Cleavage through a sheet of Fe on Cu sites in the (111) plane of Cu (Fm-3m) (4.52 Fe per nm² or 1 per 4 primitive cells of the plane, neutral cell, cut between atomic planes 2.06 Å apart) was studied in PBEsol on rescaled r2SCAN geometries (remark: the same calculation in r2SCAN missed its lab check), where its change in the relaxed work of separation per Fe atom (its segregation energy from the crystal to the new surface, negative if it embrittles) equals 0.15 eV and its relative change in the relaxed work of separation (from the pure crystal's) equals 3.3 %.